Calculated properties

formula & space group & system & method & result \\
\hline
4H hexagonal Ag & - & +6.75% shear strain between [1-100] and [0001] & SCC-DFTB (tight binding) & average DOS within approximately ±0.2 eV of the Fermi level 0.336 states/eV per atom; Fermi-surface average of vF 10.91 10⁵ m/s; strain energy 3.248 meV atom⁻¹; σ_shear 0.806 GPa \\
tetragonal Al₃PAs₂ & I4̄m2, tetragonal & - & r2SCAN & hole effective mass mh* harmonically averaged over directions 0.298 m0; G_Hill 47.12 GPa; Young's modulus (Voigt–Reuss–Hill average) 118.3 GPa; C11 152.9 GPa; C12 30.28 GPa \\